DFT results

* Sc2VO5 in P1, Sc and V on each other's sites, charge: 0: r²SCAN+U E_f (close antisite pair) 0.44 eV
* Cu5Sn2S7 in C2, No. 5, single Cu ↔ Sn site swap, charge: 0: r2SCAN E_f (close antisite pair) 1.02 eV
* BaHfN2 in P4/nmm, Ba and Hf on each other's sites, charge: 0: r2SCAN E_f (close antisite pair) 3.20 eV
* ZnS2 in Pa-3, S and Zn on each other's sites, charge: 0: r2SCAN E_f (close antisite pair) 4.35 eV
* apatite-type Sr10(PO4)6S, single O ↔ S site swap, charge: 0: r2SCAN (remark: ends as another defect, in which an exchanged atom lies far from the site that it was given) E_f (close antisite pair) 2.92 eV
* Mn2Pd7Au3 in Fmmm, Mn and Pd on each other's sites, charge: 0: r2SCAN E_f (close antisite pair) -0.05 eV
* LuTa7O19 in P-6c2, No. 188, single Lu ↔ Ta site swap, charge: 0: r2SCAN E_f (close antisite pair) 1.96 eV
* Ga2SiTe in I-42d, No. 122, single Si ↔ Te site swap, charge: 0: r²SCAN+rVV10 E_f (close antisite pair) 0.66 eV
* BaY2Zn3 in P4/mmm, No. 123, single Ba ↔ Y site swap, charge: 0: r2SCAN E_f (close antisite pair) 1.22 eV
* Lu3ScO6 in R-3, No. 148, single Lu ↔ Sc site swap, charge: 0: r2SCAN E_f (close antisite pair) 0.35 eV
* BaSb2O4 in C2/m, Ba and Sb on each other's sites, charge: 0: r²SCAN+rVV10 E_f (close antisite pair) 1.53 eV
* Ac3Al2RhO9 in P-3m1, No. 164, single Al ↔ Rh site swap, charge: 0: r2SCAN E_f (close antisite pair) 0.39 eV
* MgPdGa in P-62m, Ga and Mg on each other's sites, charge: 0: r2SCAN E_f (close antisite pair) 0.55 eV
* Pb2UO2(PO4)2 in P-1, Pb and U on each other's sites, charge: 0: r2SCAN E_f (close antisite pair) 3.47 eV
* r-BS, single B ↔ S site swap, charge: 0: r²SCAN+rVV10 E_f (close antisite pair) 4.79 eV
* Sc3MnAl3Si2 in P-62m, Al and Mn on each other's sites, charge: 0: r2SCAN E_f (close antisite pair) 0.97 eV
* MgZnSe2 in Cm, No. 8, single Mg ↔ Zn site swap, charge: 0: r²SCAN+rVV10 E_f (close antisite pair) 0.00 eV
* Sr3In11 in Immm, In and Sr on each other's sites, charge: 0: r2SCAN E_f (close antisite pair) 1.29 eV
* SrSi2O5 in Cmce, No. 64, single Si ↔ Sr site swap, charge: 0: r2SCAN (remark: ends as another defect, in which an exchanged atom lies far from the site that it was given) E_f (close antisite pair) 7.71 eV
* Ge4SeS3 in P-1, No. 2, single S ↔ Se site swap, charge: 0: r²SCAN+rVV10 E_f (close antisite pair) -0.02 eV
* NZP-type CaTi4(PO4)6, single Ca ↔ Ti site swap, charge: 0: r2SCAN E_f (close antisite pair) 4.74 eV
* Heusler MgNi2In, single In ↔ Mg site swap, charge: 0: r2SCAN E_f (close antisite pair) 0.51 eV
* Gd6IrO12 in R-3, No. 148, single Gd ↔ Ir site swap, charge: 0: r2SCAN E_f (close antisite pair) 2.38 eV
* Hf3AlN in Cmcm, No. 63, single Al ↔ Hf site swap, charge: 0: r2SCAN E_f (close antisite pair) 3.53 eV
* CaPtAs in I41md, No. 109, single As ↔ Pt site swap, charge: 0: r2SCAN E_f (close antisite pair) 1.60 eV
* schafarzikite-type MgSb2O4, single Mg ↔ Sb site swap, charge: 0: r2SCAN (remark: ends as another defect, in which an exchanged atom lies far from the site that it was given) E_f (close antisite pair) 3.36 eV
* V2P in Pnma, P and V on each other's sites, charge: 0: r2SCAN E_f (close antisite pair) 4.53 eV
* alpha-Rh2As, single As ↔ Rh site swap, charge: 0: r2SCAN E_f (close antisite pair) 5.13 eV
* NiAs-type CuSn, single Cu ↔ Sn site swap, charge: 0: r2SCAN E_f (close antisite pair) 2.06 eV
* CdS in P63mc, Cd and S on each other's sites, charge: 0: r²SCAN+rVV10 E_f (close antisite pair) 6.29 eV
* In2GaAs3 in I-4m2, No. 119, single Ga ↔ In site swap, charge: 0: r²SCAN+rVV10 E_f (close antisite pair) -0.12 eV
* Ho3ReB7 in Cmcm, No. 63, single Ho ↔ Re site swap, charge: 0: r2SCAN E_f (close antisite pair) 5.10 eV